Calculated properties

CH₃C adsorbed on the Ru (10-11) facet | RPBE//rev-vdW-DF2 (remark: the same calculation in rev-vdW-DF2 missed its lab check) | formation energy referenced to gas-phase CH₄ and H₂: 1.20 eV
MoH(EtCp)2 adsorbed on Mo(110) | rev-vdW-DF2 (remark: this method missed its lab check) | E_f [reference phases: Mo(s), CH₄(g), H₂(g)]: 9.67 eV
interstitial molecular N₂ in amorphous InGaZnO₄, site next to a void, relaxing at q = 0 to an N₂ molecule with no N–metal bonds, Fermi level at the CBM, referenced to gas-phase N₂ | HISS (remark: a learned potential made the glass; not checked against measurements; without dispersion; one site in one model) | E_form, charge state 0: 0.19 eV
atomic Si adsorbed on Ir(211) | RPBE//rev-vdW-DF2 (remark: the same calculation in rev-vdW-DF2 missed its lab check) | formation energy referenced to gas-phase SiH₄ and H₂: -2.07 eV
CHCHCHCHCHO adsorbed on the Rh (111) facet | RPBE//rev-vdW-DF2 (remark: the same calculation in rev-vdW-DF2 missed its lab check) | E_form (ref. CH₄(g), H₂O(g), H₂(g)): 6.81 eV
SiH3SiH adsorbed on Si-terminated NiSi2(111) | r²SCAN+rVV10//rev-vdW-DF2 (remark: the same calculation in rev-vdW-DF2 missed its lab check) | formation energy referenced to gas-phase SiH₄ and H₂: -0.54 eV
S vacancy near the interface of an amorphous SiO₂ layer on a MoS₂ monolayer, 1.5 Å into the monolayer MoS2 from interface 2, at a site bonded to 3 Mo, Fermi level at the VBM of monolayer MoS2, against orthorhombic S8 | HISS (remark: one site in one model; not converged with the cell's size; not checked against measurements) | E_form(q = 0): 3.15 eV | E_form(q = -2): 6.38 eV
oxygen interstitial defect in a-Ga-Zn-O, Ga/Zn = 1/5, at a site where it rests at charge 0 as a peroxide ion, with O bonded to Ga at 1.93 Å, Zn at 2.03 Å, Zn at 2.18 Å, and O bonded to Zn at 2.07 Å, Ga at 2.25 Å, Fermi level at the conduction band minimum, against ½O2 | HSE (remark: a learned potential made the glass; not checked against measurements, and a related check on crystals missed; one site in one model) | E_form, charge state 0: 1.13 eV | E_form, charge state -2: -1.32 eV
Mo(CH3NCH2)(N(CH3)2) adsorbed on Si-terminated hexagonal MoSi2(10-11) | RPBE//rev-vdW-DF2 (remark: the same calculation in rev-vdW-DF2 missed its lab check) | formation energy relative to Mo(s), CH₄(g), NH₃(g) and H₂(g): 4.81 eV
SiBrCl2 adsorbed on Si-terminated NbSi2(10-12) | optB88-vdW//rev-vdW-DF2 (remark: the same calculation in rev-vdW-DF2 missed its lab check) | formation energy w.r.t. HCl(g) + SiH₄(g) + HBr(g) + H₂(g): -3.47 eV
chlorine interstitial defect in a-In-Zn-O, In/Zn = 5/1, position occupied in the -1 charge state by chloride, with In–Cl bond distances of 2.55 and 2.89 Å, εF at the CBM, Cl chemical potential taken from ½Cl₂ | r²SCAN (remark: a learned potential made the glass; not checked against measurements; one site in one model) | E_form, charge state -1: -0.56 eV
F on O's site in amorphous In-Ga-Zn oxide (In:Ga:Zn = 1:1:2), at an O site originally bonded to Ga at 1.86 Å, Ga at 1.88 Å, Zn at 1.99 Å, Fermi level at the conduction band minimum, against ½F2 and ½O2 | HSE06 (relaxed in HSE06) (remark: a learned potential made the glass; not checked against measurements; one site in one model) | E_form, charge state +1: -0.71 eV
CH₃CH/CoAl(110) with mixed Al/Co termination | RPBE//rev-vdW-DF2 (remark: the same calculation in rev-vdW-DF2 missed its lab check) | formation energy referenced to gas-phase CH₄ and H₂: 1.98 eV
Si vacancy near the interface of HfO2/SiO2 on Si0.75Ge0.25(001) strained to Si, 1.7 Å into the Si0.75Ge0.25 from interface 1, the upper (001) face of Si0.75Ge0.25 against SiO2, at a site bonded to 1 Ge + 3 Si, Fermi level at the VBM of Si0.75Ge0.25, against Si | HSE (remark: one site in one model; not checked against measurements) | E_form(q = +1): 3.59 eV
F on O's site in amorphous In-Zn oxide (In:Zn = 1:3), mean over sites, Fermi level at the conduction band minimum, against ½F2 and ½O2 | r²SCAN (remark: a learned potential made the glass; not checked against measurements; the sites that gave a value needn't be typical; some sites trap no further electrons; some of its traps are shallow in r2SCAN, and may ionise in a larger cell) | E_form, charge state -1: 1.54 eV
oxygen interstitial defect in a-Ga-Zn-O, Ga/Zn = 1/1, at a site where it rests at charge 0 as a peroxide ion, with O bonded to Ga at 1.98 Å, Zn at 2.15 Å, and O bonded to Ga at 1.92 Å, Zn at 1.98 Å, Zn at 2.15 Å, Fermi level at the conduction band minimum, against ½O2 | r²SCAN (remark: a learned potential made the glass; not checked against measurements, and a related check on crystals missed; a single hole may be bound too weakly; one site in one model) | E_form, charge state -1: -0.13 eV
Mo(NH)I on β-Mo₂N(001) with both Mo and N atoms in the terminating layer | r²SCAN+rVV10//rev-vdW-DF2 (remark: the same calculation in rev-vdW-DF2 missed its lab check; the program warned about an electronic state) | formation energy relative to Mo(s), HI(g), NH₃(g) and H₂(g): -1.99 eV
V_O-2H complex in a-InGaO with In:Ga = 1:2, mean over sites, EF = E_CBM, vs. ½O₂ and ½H₂ | HISS (remark: a learned potential made the glass; not checked against measurements) | E_form, charge state +2: 4.07 eV | E_form, charge state 0: 4.01 eV
CHCHCHCHCHC adsorbed on the silicon-terminated (021) face of the C49 polymorph of TiSi₂ (a axis shortest, b axis longest) | r²SCAN+rVV10//rev-vdW-DF2 (remark: the same calculation in rev-vdW-DF2 missed its lab check) | formation energy referenced to gas-phase CH₄ and H₂: 7.02 eV
F dopant at the O site of amorphous In-Zn-O with cation ratio In:Zn = 2:1, Fermi level at the conduction band edge, reference states ½F₂ and ½O₂, oxygen site with original nearest neighbors Zn (1.90 Å) and In (2.05, 2.08 Å) | HSE06 (relaxed in HSE06) (remark: a learned potential made the glass; not checked against measurements; one site in one model; the ion has left its site, so it's more like an interstitial near a neutral vacancy; includes a lasting rearrangement of the glass) | E_form, charge state -1: 0.30 eV
O at an interstitial site in amorphous In-Ga-Zn oxide (In:Ga:Zn = 1:3:6 at. ratio), site of a peroxide dumbbell at defect charge 0, one O lying 1.88 Å from Ga and 2.04 Å from Zn, its partner 1.99 Å from Ga and 2.00 Å from Zn, Fermi level at EC, half of one O₂ molecule as reference | r²SCAN (remark: a learned potential made the glass; not checked against measurements, and a related check on crystals missed; one site in one model) | E_form, charge state 0: 0.99 eV | E_form, charge state -2: -0.85 eV
O₂ as a molecular interstitial in an amorphous oxide with cation composition In:Zn = 1:1, at a site beside a void where it rests at charge 0 as a triplet O2 molecule, with O bonded to Zn at 2.39 Å, and O bonded to Zn at 2.46 Å, Fermi level at the conduction band minimum, against O2 gas | DD-PBE0 (remark: a learned potential made the glass; not checked against measurements, and a related check on crystals missed; without dispersion; one site in one model; includes a lasting rearrangement of the glass) | E_form, charge state -2: -0.04 eV